Computed values

rhombohedral KNi(CO3)2 [R-3, #148] by r2SCAN+U -> elastic constant C15 -8.4 GPa
CaZr4N6 [Cmcm] by r2SCAN meta-GGA -> elastic constant C44 115 GPa, elastic constant C55 68.2 GPa, elastic constant C66 99.9 GPa
C10H8Br2Fe [P21] by r2SCAN+rVV10 -> elastic constant C44 11.5 GPa, elastic constant C55 5.7 GPa, elastic constant C66 8.4 GPa, elastic constant C15 0.2 GPa, elastic constant C25 -3.4 GPa, elastic constant C35 0.2 GPa
tetragonal Ba2Au4ZnSi3 [P-4m2, #115] by r2SCAN meta-GGA -> elastic constant C11 134 GPa, elastic constant C12 42.9 GPa, elastic constant C13 65.7 GPa, elastic constant C33 113 GPa, elastic constant C44 45.7 GPa, elastic constant C66 23.4 GPa
rhombohedral Na3Li3V2F12 [R-3c, #167] by r2SCAN+U -> elastic constant C11 80.2 GPa, elastic constant C12 31.8 GPa, elastic constant C13 32.2 GPa, elastic constant C33 78.7 GPa, elastic constant C44 24.5 GPa, elastic constant C14 -1.3 GPa
tetragonal ZrRh2Au [P4/mmm, #123] by r2SCAN meta-GGA -> elastic constant C11 304 GPa, elastic constant C12 157 GPa, elastic constant C13 164 GPa, elastic constant C33 311 GPa, elastic constant C44 122 GPa, elastic constant C66 120 GPa
orthorhombic Sr2RhAg [Amm2, #38] by r2SCAN meta-GGA -> elastic constant C44 20.9 GPa, elastic constant C55 22.8 GPa, elastic constant C66 21.4 GPa
BaAg2SiSe2S2 [C2] by r2SCAN+rVV10 -> elastic constant C46 -4.9 GPa
tetragonal CrHfTaO6 [P4_2nm, #102] by r2SCAN+U -> elastic constant C11 294 GPa, elastic constant C12 203 GPa, elastic constant C13 157 GPa, elastic constant C33 472 GPa, elastic constant C44 112 GPa, elastic constant C66 224 GPa
monoclinic C14H8N2S2 [P2_1/c, #14] by r2SCAN+rVV10 -> elastic constant C11 15.7 GPa, elastic constant C12 13.3 GPa, elastic constant C13 8.5 GPa, elastic constant C22 22.4 GPa, elastic constant C23 9.6 GPa, elastic constant C33 24.0 GPa
orthorhombic Sc3MgPt2 [Pmc2_1, #26] by r2SCAN meta-GGA -> elastic constant C11 127 GPa, elastic constant C12 90.7 GPa, elastic constant C13 84.9 GPa, elastic constant C22 160 GPa, elastic constant C23 70.6 GPa, elastic constant C33 90.9 GPa
monoclinic Ta4CS5 [C2/m, #12] by r2SCAN meta-GGA -> elastic constant C46 -9.9 GPa